B2 NiAl (space group Pm3̄m, cubic) | r²SCAN (remark: metallic, and in good metals electrons carry most of the heat) | electron thermal conductivity ke at 300 K (WF law) 130 W/mK | B/G ratio 2.09 | speed of sound (longitudinal) 6.93 km s⁻¹ | speed of sound (transverse waves) 3.74 km s⁻¹ | Debye velocity 4.18 km s⁻¹ | Debye temperature 547 K | κ_min 1.6 W/mK
Ni₂MnIn (space group I4/mmm, tetragonal) | r²SCAN | number of electrons in occupied 5p states per In atom 2.8 | occupied In 5p band center relative to the Fermi level -3.75 eV
YRh₂Ga (space group Fm3̄m, cubic) | r²SCAN | number of electrons in occupied 4p states per Ga atom 2.1 | occupied Ga 4p band center relative to the Fermi level -3.51 eV
Tl₄CoBr₆ (space group Cc, monoclinic) | r2SCAN+U+rVV10 | mean Bader effective charge QB of Tl 0.69 e | mean Bader effective charge QB of Co 1.06 e | mean Bader effective charge QB of Br -0.63 e
K₃LaU₂Se₆ (space group C2/m, monoclinic) | r2SCAN+rVV10 | U–Se nearest-neighbor distance 2.97 angstrom | La–Se nearest-neighbor distance 3.02 angstrom | K–Se nearest-neighbor distance 3.28 angstrom
LaY2Rh3 (space group P-3m1) | r²SCAN | ρλ product along the least favorable axis 17.8 ×10⁻¹⁶ Ω m²
TaCr₂Si₆ (space group C222, orthorhombic) | r²SCAN | abs(CQ) for Cr 7.69 MHz | maximum chromium nuclear quadrupole resonance (NQR) frequency 4.10 MHz
LaAg₄Zn (space group F4̄3m, cubic) | r²SCAN | Re εr at 633 nm wavelength -13 | ε″(633 nm) 21
V(CO₃)₂ (space group C2/c, monoclinic) | r2SCAN+U shifted to the HSE06 gap | n(0) 1.89 | electronic part of the relative permittivity (εel) 3.58 | refractive index at a wavelength of 589 nm 1.99 | long-wavelength Δn 0.378 | birefringence value (Δn) at λ = 589 nm 0.456 | lowest photon energy with direct absorption coefficient α_dir ≥ 1 μm⁻¹ 2.74 eV
LaRuIn2 (space group Cmcm), 99Ru Mössbauer spectrum | r²SCAN | isomer shift at Ru nuclei with respect to a metallic Ru absorber -0.51 mm/s | nuclear quadrupole coupling constant of ruthenium 1.17 mm/s | Vzz at the Ru nucleus 15.1 ×10²¹ V/m² | EFG asymmetry parameter η at the Ru site 0.19
Sc2MgAl (space group P4/mmm) | r²SCAN | mean Bader effective charge QB of Sc 1.07 e | mean Bader effective charge QB of Mg -0.53 e | mean Bader effective charge QB of Al -1.61 e
CoGa2O4 (space group P4122) | r2SCAN+U | net magnetization 0.0 μ_B/atom
Co3Ir2 (space group P2/c) | r²SCAN | spontaneous magnetization 1.22 T | spin polarization P at the Fermi energy -25 %
LaNi2SbAs (space group P4/nmm) | r²SCAN | Ni–As nearest-neighbor distance 2.40 angstrom | Ni–Sb nearest-neighbor distance 2.55 angstrom | La–As nearest-neighbor distance 3.19 angstrom
CeMnGe (space group P4/nmm) | r²SCAN | plasma energy 1.39 eV | root-mean-square Fermi velocity 2.26 ×10⁵ m/s | ρλ 60.6 ×10⁻¹⁶ Ω m² | minimum unscreened plasma frequency 0.96 eV | ωp,max 1.57 eV | ρλ along the most favorable axis 48.9 ×10⁻¹⁶ Ω m²
SrAg₂GeS₄ (space group Pmn2₁, orthorhombic) | r2SCAN+rVV10 | conduction-band effective mass 0.24 m_0